DFT results

compound  symmetry  case  method  remark  result
TiMoSi2  -  (100) film, about 8 Å thick (on the ordered crystal's own axes)  rev-vdW-DF2  -  D(E) averaged from about 0.2 eV below to about 0.2 eV above EF 0.732 states/eV per atom
Pd3Ir (010) surface  P21/m, no. 11  5.8-Å-thick slab  LDA  -  D(E) averaged from about 0.2 eV below to about 0.2 eV above EF 1.832 states/eV per atom
YCoC2  Amm2  (010) surface, 11.3 Å film  PBE  -  D(E) averaged from about 0.2 eV below to about 0.2 eV above EF 0.393 states/eV per atom
NiTe  R-3m  -  LDA  -  D(E) averaged from about 0.2 eV below to about 0.2 eV above EF 0.645 states/eV per atom; mean Fermi speed 5.210 10⁵ m/s
NiPtSi2 (110) surface  P4mm, no. 99  6.9-Å-thick slab  PBE  doubtful  D(E) averaged from about 0.2 eV below to about 0.2 eV above EF 0.255 states/eV per atom
AlB2-type CaGa2  P6/mmm  (11-20) surface, 6.5 Å film  PBEsol  -  D(E) averaged from about 0.2 eV below to about 0.2 eV above EF 1.037 states/eV per atom
AlCo2Fe3 (110) surface  P4/mmm, no. 123  3.9-Å-thick slab  PBE  -  D(E) averaged from about 0.2 eV below to about 0.2 eV above EF 0.703 states/eV per atom; spin polarisation near the Fermi level -44.19 %; highest spin magnetic moment among all atomic sites 2.885 μB
TaTiGe2Si2  C2, no. 5  -  PBEsol  -  D(E) averaged from about 0.2 eV below to about 0.2 eV above EF 0.291 states/eV per atom
hcp Mg  P63/mmc  (0001) surface, 12.8 Å film  PBE  doubtful: the k-mesh, or the interpolation on it, may be too coarse  D(E) averaged from about 0.2 eV below to about 0.2 eV above EF 0.479 states/eV per atom
Pt2Si  P-62m  (10-10) surface, 5.6 Å film  PBEsol  -  D(E) averaged from about 0.2 eV below to about 0.2 eV above EF 0.396 states/eV per atom
half-Heusler ZnNiSb (110) surface  -  8.3-Å-thick slab  PBEsol  doubtful  D(E) averaged from about 0.2 eV below to about 0.2 eV above EF 0.531 states/eV per atom
Cd2Au3 (001) surface  C2/m, no. 12  9.5-Å-thick slab  PW91  doubtful: the k-mesh, or the interpolation on it, may be too coarse  D(E) averaged from about 0.2 eV below to about 0.2 eV above EF 0.312 states/eV per atom
Al2Ga  Immm, no. 71  -  r²SCAN  -  D(E) averaged from about 0.2 eV below to about 0.2 eV above EF 0.369 states/eV per atom
MnP-type palladium monosilicide  Pnma, no. 62  -  PBE  -  D(E) averaged from about 0.2 eV below to about 0.2 eV above EF 0.236 states/eV per atom
Rh3Te2  Cmcm, no. 63  -  PBE  -  D(E) averaged from about 0.2 eV below to about 0.2 eV above EF 0.651 states/eV per atom
inverse Heusler CoMn2Si (110) surface  -  7.9-Å-thick slab  r²SCAN  -  D(E) averaged from about 0.2 eV below to about 0.2 eV above EF 0.660 states/eV per atom; spin polarisation near the Fermi level -35.35 %; highest spin magnetic moment among all atomic sites 3.591 μB
Sn  Fm-3m  (311) surface, 8.6 Å film  r²SCAN  doubtful: the cells may differ in a second way, such as a distortion that only some of them made, so their differences needn't come from the stated change  D(E) averaged from about 0.2 eV below to about 0.2 eV above EF 0.503 states/eV per atom
TaNbCN  Imm2  (100) surface, 4.5 Å film  PBE  -  D(E) averaged from about 0.2 eV below to about 0.2 eV above EF 0.750 states/eV per atom
SnGe3  R3m, no. 160  -  PBE+D3(BJ)  -  D(E) averaged from about 0.2 eV below to about 0.2 eV above EF 0.055 states/eV per atom
rock-salt NbC  Fm-3m  (001) surface, 13.5 Å film  r²SCAN  -  D(E) averaged from about 0.2 eV below to about 0.2 eV above EF 0.320 states/eV per atom
WC-type niobium mononitride  P-6m2, no. 187  -  r²SCAN  -  D(E) averaged from about 0.2 eV below to about 0.2 eV above EF 0.089 states/eV per atom
GeSi3C  Cm  -  r²SCAN  -  D(E) averaged from about 0.2 eV below to about 0.2 eV above EF 0.034 states/eV per atom
NiRu (10-10) surface  R-3m, no. 166  4.5-Å-thick slab  PW91  -  D(E) averaged from about 0.2 eV below to about 0.2 eV above EF 2.035 states/eV per atom
Sn4CuAu3 (100) surface  C2/m, no. 12  10.8-Å-thick slab  LDA  doubtful  D(E) averaged from about 0.2 eV below to about 0.2 eV above EF 0.467 states/eV per atom
K2MoCl6 (potassium hexachloromolybdate(IV))  Fm-3m, no. 225  (111) slab, 5.6-Å-thick slab  PBEsol  -  D(E) averaged from about 0.2 eV below to about 0.2 eV above EF 0.653 states/eV per atom; spin polarisation near the Fermi level 100 %; highest spin magnetic moment among all atomic sites 1.277 μB
1T-lithium titanium disulfide  P-3m1, no. 164  -  PBEsol  -  D(E) averaged from about 0.2 eV below to about 0.2 eV above EF 0.487 states/eV per atom; mean Fermi speed 3.898 10⁵ m/s
rock salt indium(II) telluride (110) surface  -  8.7-Å-thick slab  LDA  doubtful  D(E) averaged from about 0.2 eV below to about 0.2 eV above EF 0.465 states/eV per atom
CsCl-type ScAg (110) surface  -  14.4-Å-thick slab  PBEsol  -  D(E) averaged from about 0.2 eV below to about 0.2 eV above EF 1.018 states/eV per atom
WMo2  Fmmm  (001) surface, 20.2 Å film  PBEsol  -  D(E) averaged from about 0.2 eV below to about 0.2 eV above EF 0.714 states/eV per atom
Nb (niobium metal)  Im-3m, no. 229  (110) slab, 9.4-Å-thick slab  r²SCAN  -  D(E) averaged from about 0.2 eV below to about 0.2 eV above EF 1.292 states/eV per atom
B2 GaCo (110) surface  -  10.2-Å-thick slab  PBE  -  D(E) averaged from about 0.2 eV below to about 0.2 eV above EF 0.679 states/eV per atom
NiTe2 (nickel ditelluride)  -  (10-10)-cut slab, roughly 10 Å in thickness, outermost Te sites occupied by P  PBE  -  D(E) averaged from about 0.2 eV below to about 0.2 eV above EF 0.497 states/eV per atom